First-principles data

We ran r2SCAN+rVV10 on Ba2CaH6 (space group Pnma) and found that its cell volume per atom is 15.7 A^3/atom. We ran r2SCAN meta-GGA on In₂O₂(CO₃) (space group No. 55) and found that its ρ is 5.35 g cm⁻³, its decomposition energy (negative if stable) is 105 meV/atom and its atomisation energy per atom is 4.87 eV per atom. We ran r2SCAN+rVV10 on natisite-type Li₂TiGeO₅ and found that its ΔHf is -2.57 eV per atom. When a neutral Tb vacancy in Tb₂FeSe₄ (space group No. 62) (Tb-rich) is calculated with r2SCAN meta-GGA, the defect formation enthalpy ΔHf is 5.48 eV. We ran HSE06 hybrid DFT on ZrCl₄ (space group No. 18) and found that its calculated smallest direct band-gap energy Eg,dir is 4.49 eV. When the Ba₅Pt₂Ga₂O₅ (001) surface (space group No. 129) is calculated with r2SCAN meta-GGA, the surface energy per unit area is 0.44 J/m2. We ran HSE06 hybrid DFT on TlBa₇V₁₆O₄₀(SeO₃)₈ (space group No. 6) and found that its calculated SOC-corrected band gap is 2.03 eV. When the (0001) surface of Y2Ni (space group P3m1) is calculated with r2SCAN meta-GGA, the surface energy per unit area is 1.00 J/m2. When the TlBiS₂ (0001) surface (space group No. 194) is calculated with r2SCAN meta-GGA, the VBM depth below vacuum is 4.26 eV. When the La₃In₅O₁₂ (100) surface (space group No. 230) is calculated with r2SCAN meta-GGA (remark: may be polar), the surface energy per unit area is 1.30 J/m2. When the Ba₂Cu₂ThSe₅ (101̄) surface (space group No. 12) is calculated with r2SCAN meta-GGA, the surface energy per unit area is 0.32 J/m2. When the Nb₄O (301) surface (space group No. 139) is calculated with r2SCAN meta-GGA, the work function Φ is 3.77 eV. When CsGaSe2 (space group C2/c) (carriers: holes) is calculated with a thermal average over PBEsol's bands (fitted to HSE06's, with spin-orbit coupling), the valence-band conductivity effective mass based on HSE06 bands is 2.502 m_0. We ran HSE06 hybrid DFT on ZnTi2O2(AsO4)2 (space group P21/c) and found that its calculated band gap is 4.93 eV. When TiSi₁₇N₂₄ (space group No. 6) is calculated with HSE06 hybrid DFT, the calculated band gap is 4.02 eV. We ran r2SCAN meta-GGA on the LiCa₂ZnN (111) surface (space group No. 123) and found that its surface energy per unit area is 0.41 J/m2. We ran r2SCAN+rVV10 on ThFe₂P₂ (space group No. 62) and found that its ΔHf is -0.85 eV per atom. When Zr4Ni2O (space group Fd-3m) is calculated with r2SCAN meta-GGA, the calculated band gap is 0.00 eV. When CsNa₃Li₁₂Ge₄O₁₆ (space group No. 87) is calculated with HSE06 hybrid DFT, the calculated smallest direct band-gap energy Eg,dir is 5.85 eV. When In₁₃Ge₂B₂As₁₅S₆₄ (space group No. 1) is calculated with r2SCAN+rVV10, the ρ is 3.41 g cm⁻³, the decomposition energy (negative if stable) is 98 meV/atom and the atomisation energy per atom is 3.39 eV per atom. We ran r2SCAN meta-GGA on the Li₂CaMgAl₂N₄ (221̄) surface (space group No. 2) and found that its surface energy per unit area is 1.46 J/m2. When Li₃LaAs₂ (space group No. 164) is calculated with r2SCAN meta-GGA, the ρ is 4.45 g cm⁻³, the decomposition energy (negative if stable) is -19 meV/atom and the atomisation energy per atom is 3.58 eV per atom. When alpha-PbO2-type GeO₂ is calculated with r2SCAN+rVV10, the electron effective mass m* is 0.25 m_0. When Li₇MgCd₄GaGe₃O₁₆ (space group No. 1) is calculated with r2SCAN meta-GGA, the bulk modulus B0 is 86 GPa. When a neutral N vacancy in CaThN₂ (space group No. 141) (N-rich) is calculated with r2SCAN meta-GGA, the defect formation enthalpy ΔHf is 3.59 eV. We ran r2SCAN meta-GGA on HfIr5Ga2 (space group I4/mmm) and found that its ΔHf is -0.63 eV per atom. When Cs₆Ta₅NbBrF₃₅ (space group No. 1) is calculated with r2SCAN+rVV10, the position of the hole polaron level relative to the valence band edge is 3.34 eV and the EST (hole) is 1.67 eV. We ran r2SCAN meta-GGA on AgPbAuO₂ (space group No. 15) and found that its ΔHf is -0.61 eV per atom. When LiAgF₄ (space group No. 36) is calculated with r2SCAN+rVV10, the cell volume per atom is 11.9 A^3/atom. We ran r2SCAN meta-GGA on brookite (TiO₂) and found that its shear modulus μ is 90 GPa and its Young's modulus is 236 GPa. In the lab, TiO2 (phase not stated) shows a shear modulus of 111 GPa and a Young's modulus of 284.2 GPa (ceramic, pore-free). We ran r2SCAN meta-GGA on AlHf₇Ge₁₅AsO₄₈ (space group No. 1) (treated as non-magnetic) and found that its ΔHf is -2.34 eV per atom. When Gd₂TaSnC₂ (space group No. 194) is calculated with r2SCAN meta-GGA, the area-averaged γ of the equilibrium crystal shape (ECS) is 1.31 J/m2, the largest {hkl} Wulff area fraction is 41 %, the flatness of the equilibrium crystal shape is 1, the elongation ratio of the Wulff shape is 1.25, the sphericity of the equilibrium crystal shape is 0.92 and the energy of formation of a 5 nm nanocrystal is -0.420 eV per atom.